Task: estimate the SevenNet-l3i5 (machine-learned potential) result for BiKF4 (space group I4_1/amd).
Answer: elastic constant C44 22.27 GPa, Poisson's ratio (Hill average) 0.321, longitudinal speed of sound in a polycrystal 4.021 km/s, transverse speed of sound in a polycrystal 2.065 km/s and elastic Debye temperature 269.4 K

Q: What does HSE12s give for GaSn2CuO4 (space group C2/m) (+1% uniaxial strain along [001]) (remark: without LO-TO splitting)?
A: The highest zone-center phonon frequency is 666 cm⁻¹.